{"compound": "Si(111), with one H on each top Si atom", "system": "recoil ejection of SiH from the surface, kick 50° from the outward normal at a random open azimuth to the group SiH as a whole, which has 3 Si-Si bonds to the surface and whose Si lies 1.50 Å below the highest atom, 1.15 nm² cell at 0 K, one trajectory after a recoil of 10.3 eV", "method": "r2SCAN molecular dynamics", "force pulling the SiH fragment back toward the surface at 9.97 fs [eV/Å]": 1.57, "force pulling the SiH fragment back toward the surface at 21.55 fs [eV/Å]": 2.75, "force pulling the SiH fragment back toward the surface at 34.84 fs [eV/Å]": 1.72, "force pulling the SiH fragment back toward the surface at 53.13 fs [eV/Å]": 0.38, "force pulling the SiH fragment back toward the surface at 72.89 fs [eV/Å]": -0.57, "force pulling the SiH fragment back toward the surface at 92.88 fs [eV/Å]": 0.55}